At the DFT-r2SCAN level, YTeF (P4/nmm) shows an electron DOS mass mde of 0.77 mₑ, a 300 K effective density of conduction-band states NC of 1.7e+19 per cm³, an energy difference between the first and second conduction bands of 0.95 eV, a hole effective mass of 0.51 mₑ, a DOS effective mass m*_DOS (holes) of 2.3 mₑ and an effective density of states in the valence band at room temperature of 8.7e+19 per cm³.